Computed values

Crystal & Symmetry & System & Method & Remark & Volume [Å³ per atom] \\
\hline
tetragonal InGaAl₂N₄ & #111 & +2% biaxial strain in the (001) plane & PBEsol & - & 12.0 \\
monoclinic Ca₂MnN₂ & #12 & - & PBEsol & not the ground state & 14.8 \\
monoclinic TaNbAsSb & #7 & - & PBEsol & - & 18.9 \\
monoclinic ScAg₃As₂O₈ & #12 & - & r2SCAN & - & 13.3 \\